DFT results

Crystal & Symmetry & Case & Method & Remark & Result & observed \\
\hline
Y5Fe2Co3Ga & Cmcm & - & PBE & - & V/N 19.7 Å3/atom & - \\
ordered Zr0.75Ti0.25O2 & I-42m & - & MACE-MPA-0+D3(BJ) (machine-learned potential) & - & formation energy -3.48 eV/atom & - \\
CdZnGe4O10 & Amm2 & -0.8% biaxial strain in the (001) plane & PBEsol & - & cell parameter a 10.02 Å; cell parameter along the b axis 3.547 Å; unit-cell edge length c 10.11 Å; density 5.808 g/cm^3; mean nearest-neighbour (NN) spacing 1.884 Å; minimum first-shell distance around Zn 1.948 Å & - \\
awaruite (FeNi3) & - & (001) biaxial strain, ε∥ = +2%, ε⊥ = 0 & PBEsol & - & density of states N(E) averaged over approximately EF ± 0.2 eV 0.772 states/eV per atom; spin polarisation in the vicinity of the Fermi level -59.43 %; maximum local spin moment 2.877 μB; energy difference ΔE with respect to the unstrained lattice 11.98 meV atom⁻¹; average in-plane normal stress (+ tensile, − compressive) 8.803 GPa & unstrained FeNi3 (Cu3Au type (L1_2), Pm-3m): ordered moment 2.97 μB (for Fe, 298 K, neutron diffraction and magnetization) \\
Co3Cu4Al5 & Cmm2 & constrained to the Ir3Cu4Al5 lattice & PBEsol & - & net magnetic moment μ 0.20 Bohr magnetons per atom & - \\
TiVO4 & Cmmm & - & PET-OMat-S (machine-learned potential) & - & V/N 10.5 Å3/atom & - \\
PbSc2Te4 & - & freestanding sheet & PET-MAD-S 1.6 (machine-learned potential) & without LO-TO splitting & top zone-centre optical mode 242 cm⁻¹ & - \\
In2Sb2S3Te2Se & - & sheet, on the lattice of Bi2Sb2S3Te2Se & PBEsol & doubtful & CBM depth below vacuum 4.32 eV & - \\
LaBiO3 & R3c & uniaxially strained by +1% along [0001] & PBEsol & - & V/N 16.7 Å3/atom & - \\
La2CoMnO6 & P21/c & - & PBE+U & - & formation energy -2.86 eV/atom & - \\
KO4I & F-43m & - & LAK & - & theoretical bandgap energy 2.56 eV & - \\
t-ZrO2 & - & - & r²SCAN & doubtful: it includes the strain energy of another functional's geometry & relative total energy (Pca21 phase taken as zero) 10.70 meV atom⁻¹ & - \\
Y2C2N4O & C2/c & +0.5% equibiaxial strain in (001) & MACE-MPA-0 (machine-learned potential) & - & energy difference ΔE with respect to the unstrained lattice 0.420 meV atom⁻¹; average in-plane normal stress (+ tensile, − compressive) 1.051 GPa & - \\
Sr2CuO4 & I4/mmm & - & vdW-DF & doubtful & density of states N(E) averaged over approximately EF ± 0.2 eV 0.594 states/eV per atom & - \\
DyY2O4Cl & P4/mmm & - & SevenNet-0 (machine-learned potential) & - & formation energy -3.28 eV/atom & - \\
BC2N & P2221 & 4 GPa & PBE & - & cell parameter a 3.589 Å; cell parameter along the b axis 3.638 Å; unit-cell edge length c 3.595 Å; density 3.455 g/cm^3; mean nearest-neighbour (NN) spacing 1.550 Å; minimum first-shell distance around C 1.536 Å & - \\